Simulation summary

S in P3121; PBEsol0; calculated lowest direct bandgap: 3.834 eV
SrFePt in Imma, uniaxial strain ε = +2.4% along [100]; PBE; net magnetization: 0.9 Bohr magnetons per atom
VW3 in Cmmm, (010) plane strained biaxially by +2.4%, remaining dimensions unchanged; r2SCAN (remark: doubtful); elastic strain energy: 33.42 meV per atom
PbIn in R-3m; LDA; cell volume per atom: 27 Å³ per atom
ordered Hf0.5Zr0.5O2 in I4_1/a; PBEsol; E − E(Pmmn): -0.17 meV per atom
InYAl2N4 in P3m1; HSE06; calculated electronic band gap: 2.5 eV
aluminum nitride, 2D slab; PET-OMAD-S (machine-learned potential) (remark: without LO-TO splitting); highest Γ-point phonon frequency: 866 cm⁻¹
Mg3P2 in P-3m1; PBE0; calculated electronic band gap: 2.5 eV; vs observed: Mg3P2 (Ia-3): band gap = 1.6 eV (approximate value)